First-principles data

Formula  System  Functional  Remark  Bond length F-Ta (to the surface) [Å]  Height above the adsorbate-free surface's top heavy atom [Å]
bare cubic TaN(100), distorted  F atom (bonded to Ta of the surface; one of 2 alike) of reacted octafluorocyclobutane (split into C4F6 (on Ta) and 2 × F (on Ta)), coverage 0.65 per nm²  r2SCAN+rVV10  the thin slab distorts; the surface is metastable, as it has a lower form; other products may be lower  1.92  1.4